Calculated properties

At the ωB97X-D3(BJ) level, the transition state of the gas-phase ligand exchange InCl3 + BBr3 → InBrCl2 + BBr2Cl (singlet path, step 1 of 2) shows a r(In–Cl) of the scissile bond of 2.36 angstrom, a Mayer bond order of the In–Cl bond broken in the reaction of 0.79, a r(B–Br) of the scissile bond of 2.00 angstrom, a Mayer bond order of the B–Br bond broken in the reaction of 1.05, an indium–bromine distance for the bond that the reaction forms of 2.72 angstrom and an In-Br Mayer bond order (bond formed by the reaction) of 0.38.

At the ωB97X-D3(BJ) level, the gas-phase ligand exchange InCl3 + SiH2I2 → InCl2I + SiH2ClI shows an In–Cl interatomic distance for the bond that reacts in the first reactant of 2.28 angstrom, a first-reactant Mayer bond order for the In–Cl bond that undergoes reaction of 1.06, a net charge on the In atom in reactant 1 by Hirshfeld partitioning of 0.67 e, a r(Si-I) for the reacting bond of reactant 2 of 2.41 angstrom, a Si–I Mayer bond order in the second reactant (reacting bond) of 1.18 and a q_Hirshfeld(Si) in reactant 2 of 0.24 e.